RPBE//r2SCAN+rVV10 run on clean GaAs(001)-c(4×4)α, reaction P2(g) → P2* (adsorption of a growth species), 1.28 nm² cell (remark: not checked against measurements) finished: ΔE_ads (negative when energetically favorable) = -0.54 eV
PBEsol on rescaled r2SCAN geometries run on TaP (tantalum monophosphide) [I4_1md, no. 109], isolated 0.57 nm thick (001) slab, 4-atomic-layer asymmetric slab, ordered F adsorption on the Ta-terminated top side at 9 × 10¹⁴ atoms/cm², 300 K, conduction along the high-conductance in-plane <100> axis (remark: not checked against measurements) finished: ballistic electrical conductance per unit width with a rigid -0.2 eV shift of the Fermi level = 6.45 G₀/nm, ballistic electrical conductance per unit width with a rigid -0.1 eV shift of the Fermi level = 5.85 G₀/nm, ballistic electrical conductance per unit width with a rigid +0.1 eV shift of the Fermi level = 5.93 G₀/nm, ballistic electrical conductance per unit width with a rigid +0.2 eV shift of the Fermi level = 4.93 G₀/nm